Simulation summary

intermetallic CaGa (space group Cmcm) / PBE / density of states within about 0.2 eV of the Fermi energy 0.524 states/eV per atom / mean Fermi speed 5.176 10⁵ m/s
CaRh2P2 (space group I4/mmm) / r2SCAN / density of states within about 0.2 eV of the Fermi energy 0.551 states/eV per atom / Drude plasma energy ħω_p averaged over directions 2.966 eV / Drude plasma frequency for light polarized in the basal plane 2.385 eV / free-carrier plasma energy in the c direction 3.876 eV / orientationally averaged ρλ figure of merit 21.37 10⁻¹⁶ Ω m² / resistivity–mean free path product in the basal plane 30.75 10⁻¹⁶ Ω m²